DFT results

Formula	Space group	Case	Functional	Remark	Result
MgNb2O6	P21/c	-	SevenNet-0+D3(BJ) (machine-learned potential)	-	Debye temperature from elastic wave velocities 509.0 K
MgGeN2	No. 156	-	PET-OMat-S (machine-learned potential)	without LO-TO splitting	maximum zone-center phonon frequency (no LO-TO splitting) 788 1/cm
AlInO3	No. 9	+3% uniaxial strain along [010], other dimensions held	GLLB-SC	-	theoretical min. direct gap 4.791 eV
PbSnSi6	No. 111	on the lattice of SnGeSi6	GFN1-xTB (tight binding)	without LO-TO splitting	maximum zone-center phonon frequency (no LO-TO splitting) 504 1/cm
double perovskite NiSr2TeO6	No. 12	-	PBE	-	max. atomic spin moment ms 1.568 μ_B
Cr2MoTiC2	No. 99	-	SevenNet-0 (machine-learned potential)	-	elastic tensor component C44 36.68 GPa
ScGe2SbSe5	No. 156	-	HSE06	-	theoretical min. direct gap 0.983 eV
Cr2WTiC2	No. 99	-	LAK	-	density of states N(E) averaged over approximately EF ± 0.2 eV 0.558 states/eV per atom